PtF6* + B* → PtF5* + BF* on Pt(111) by harmonic transition-state theory on rev-vdW-DF2 (remark: this method missed its lab check on barriers) → log10 of the forward rate constant in site⁻¹ s⁻¹ at 200 °C and unit coverages 8.5, log10 of the forward rate constant in site⁻¹ s⁻¹ at 300 °C and unit coverages 9.2, log10 of the forward rate constant in site⁻¹ s⁻¹ at 400 °C and unit coverages 9.8, log10 of the reverse rate constant in s⁻¹ at 300 °C, per site at unit coverages -17.3
CHCHCHC* → C2H2* + CHC* on the Si/Ti-terminated C54-TiSi2(131) surface, indexed with a < b < c by rev-vdW-DF2 → TS bond distance of the cleaving C–C bond 2.13 Å, abs(ν_imag) at the TS, rigid slab 306 cm^-1, Q_ads^TS (Bader, net) -3.42 e, ZPE correction to the forward barrier -0.12 eV
rutile GeO2, As incorporated on the Ge sublattice, charge 0, spin 1/2, about D2h symmetry, nucleus: As with 6 O at 1.93 to 1.96 Å, part of the defect and with the most spin by DD-PBE0 on HSE06 geometries (remark: this charge is never the stable one) → local spin population from Voronoi analysis 0.284 electrons
wet-etch scission of the Si-N bond in the silicon-rich nitride cluster Si(SiH3)2(NH2)-NHSiH3 by HF, 3 further explicit waters, etchant at 1 mol/L, associative path by LC-ωPBE-D3(BJ)/SMD//B3LYP-D4 (remark: this method missed its lab check; no saddle was found, so a constrained structure stands in for it; in ωB97M-V/SMD it lies below a neighboring minimum, so is no barrier from that side) → ΔG‡ for Si-N bond cleavage via TS3 measured from the separated reactants at 25 °C -0.5 kJ/mol
amorphous Ga2O3, O atom (bonded to 3 Ga; 2.38 Å from the defect) at an O vacancy holding one H (charge -1; as H on metal; the missing O was bonded to 3 Ga; nearest metals Ga at 1.5 Å, Ga at 1.7 Å, Ga at 2.0 Å, Ga at 3.1 Å and Ga at 3.3 Å) by LAK on r2SCAN geometries (remark: such values missed their lab check; a learned potential made the glass; metals trap two of the electrons) → ¹⁷O NMR quadrupolar coupling parameter C_Q 5.23 MHz
AlN(10-10), with one F on each top Al and one H on each top N, etch step *Al + *NH + HF(g) + H2O(g) → *Al-F + *NH-H + H2O(g) (HF splitting its H-F bond over Al and NH, with H2O as the proton's relay), 0.93 nm² cell by r2SCAN+rVV10 (remark: the saddle covers only a later part of the step; charges from the smooth valence density) → Bader charge on the reacting Al in the TS 2.47 e, Bader charge on the reacting N in the TS -1.96 e, Bader charge on the reacting F in the TS -0.89 e, Bader charge on the reacting O in the TS -1.26 e
bixbyite Dy2O3, Zn incorporated on the Dy sublattice, on the 8a site with 6 O neighbours at a mean 2.28 Å, with the pure elements as reservoirs by HSE06 (remark: a lower state may be missing; the guest's 4f shell is frozen; not checked against measurements) → defect formation energy with EF halfway between the VBM and CBM 6.53 eV, energetically most favorable charge state, Fermi level halfway between VBM and CBM -1 e, defect formation energy of the -1 charge state for EF at the valence band edge 9.26 eV
the reaction Ti(CH3)Cl3* → Ti(CH2)Cl3* + H* on Al-terminated Al3Ti(110) precovered with 5.7 C2H5 per nm², 1.4 nm² cell by rev-vdW-DF2 (remark: this method missed its lab check on clean surfaces' barriers; the layer rearranges into a higher form than its reference, and a lower one may exist; a lower path may have been missed) → apparent activation barrier, referenced to the gas-phase reactant 1.69 eV
one Hf atom on a free-standing 1H-WSe2 sheet with an O impurity on one Se site of the upper surface, where it lands from above, in a periodic sheet of 81 atoms by HSE06+rVV10 on r2SCAN+rVV10 geometries → E_HOMO vs. vacuum level on the side with the atom -4.16 eV, E_LUMO vs. vacuum level on the side with the atom -3.55 eV
gaseous BH2(OH), name: hydroxyborane by binary-encounter-Bethe (BEB) theory on G0W0 levels//ωB97X-D3(BJ) (remark: not checked against measurements) → total electron-impact ionization cross section at 200 eV 3.62 Å², total electron-impact ionization cross section at 500 eV 2.19 Å², total electron-impact ionization cross section at 1000 eV 1.34 Å²
monoclinic ZrO2 (P21/c), Pt on Zr's site, charge +2, spin 1, about C1 symmetry, nucleus: Zr with 7 O at 2.06 to 2.26 Å, 4.33 Å from the atom with the most spin by HSE06 (remark: a lower, rearranged state exists) → local spin population from Voronoi analysis 0.002 electrons, net s-electron spin within the atom's projector augmented-wave sphere 0.002 electrons, spin-up minus spin-down p occupation in the atom's PAW sphere 0.001 electrons
Rh(acac)3 adsorbed on Rh(211) precovered with 5.6 CO per nm², 1.78 nm² cell, acac: acetylacetonate by rev-vdW-DF2 → nearest-neighbour C_ads–Rh_surf distance 2.15 Å, nearest-neighbour O_ads–Rh_surf distance 2.16 Å, longest carbon-carbon bond length in the adsorbate 1.50 Å, longest Rh–O bond in the adsorbed species 2.03 Å, longest C–O bond in the adsorbed species 1.37 Å